DFT results

HfN (101̄0) surface (P6₃/mmc, hexagonal), t_film = 5.4 Å by PBEsol -> work function 3.87 eV [experiment: HfN (Fm-3m): work function = 3.7 eV]
CuSnAs2 (I-42d), (110) surface, 4.1 Å film by PBE -> work function 5.03 eV